At the r2SCAN+rVV10 level, HfO2:Ba (Pca2₁, 6.25% cation-site substitution, 3.12% of O sites vacant for charge balance) ((111) film at 0% biaxial strain, one quasi-random Hf30Ba2O62 cell) shows a mean qB(Ba) of 1.53 e, a mean qB(Hf) of 2.72 e and a mean qB(O) of -1.36 e.